rhombohedral Ni2Sb3 in No. 167 | r2SCAN | average partial charge on nickel by Bader partitioning -0.26 e | average partial charge on antimony by Bader partitioning 0.17 e
tetragonal Zr2TiInO in No. 123 | r2SCAN | average partial charge on zirconium by Bader partitioning 1.03 e | average partial charge on titanium by Bader partitioning 0.85 e | average partial charge on indium by Bader partitioning -1.36 e | average partial charge on oxygen by Bader partitioning -1.55 e
tetragonal Y5Au4Al in No. 123 | r2SCAN | average partial charge on yttrium by Bader partitioning 1.67 e | average partial charge on gold by Bader partitioning -1.75 e | average partial charge on aluminum by Bader partitioning -1.34 e
orthorhombic Fe2CoAl2B2 in No. 65 | r2SCAN | average partial charge on iron by Bader partitioning 0.06 e | average partial charge on cobalt by Bader partitioning -2.39 e | average partial charge on aluminum by Bader partitioning 1.93 e | average partial charge on boron by Bader partitioning -0.79 e
monoclinic Fe2Pd5Pt4 in No. 10 | r2SCAN | average partial charge on iron by Bader partitioning 0.83 e | average partial charge on palladium by Bader partitioning 0.01 e | average partial charge on platinum by Bader partitioning -0.43 e
monoclinic NiCoP2O7 in No. 5 | r2SCAN+U | average partial charge on nickel by Bader partitioning 1.45 e | average partial charge on cobalt by Bader partitioning 1.50 e | average partial charge on phosphorus by Bader partitioning 3.91 e | average partial charge on oxygen by Bader partitioning -1.54 e
monoclinic CrMn2Ru3 in No. 15 | r2SCAN | average partial charge on chromium by Bader partitioning 0.70 e | average partial charge on manganese by Bader partitioning 0.54 e | average partial charge on ruthenium by Bader partitioning -0.59 e
monoclinic TiNb2O7 in No. 8 | r2SCAN | average partial charge on titanium by Bader partitioning 2.34 e | average partial charge on niobium by Bader partitioning 2.91 e | average partial charge on oxygen by Bader partitioning -1.16 e